Calculated properties

When the Fe-Ni-Rh compound Fe$_{5}$Ni$_{6}$Rh (space group No. 65) is calculated with r²SCAN, the rhodium site moment is 0.83 Bohr magnetons.
We ran r²SCAN on Fe4Ni (space group Fmmm) and found that its nickel site moment is 0.81 Bohr magnetons.